Simulation summary

Li2SnSe3 in Cc by HSE06 → computed VBM–CBM gap 2.21 eV
Gd3Mg2Au5 intermetallic in R-3m, rhombohedral by r2SCAN+rVV10 → net magnetic moment μ 0.00 μB/atom
Ta3PdS (tantalum palladium sulfide) in P4/nmm, tetragonal by PBE → ρ_calc 12.80 g/cm^3, formation energy with respect to competing phases 50 meV/atom, cohesive energy (E_coh) 6.72 eV/atom, DOS(EF) 0.62 per eV per atom
Ca2Cu2ZnGe3 in Amm2 by r²SCAN → net magnetic moment μ 0.00 μB/atom
EuSe2 (europium diselenide) in Fddd, orthorhombic by r2SCAN+rVV10 → ρ_calc 6.42 g/cm^3, cohesive energy (E_coh) 4.22 eV/atom, DOS(EF) 1.14 per eV per atom
RbIr2Si2 (rubidium iridium silicide) in I4/mmm, tetragonal by r²SCAN → bulk modulus B 46 GPa
Ba3Sn2O5S2 in I4/mmm, tetragonal by r²SCAN → net magnetic moment μ 0.00 μB/atom
RbK2RhF6 (rubidium potassium rhodium fluoride) in R3, rhombohedral by r²SCAN → mean atomic volume 17.2 Å³ per atom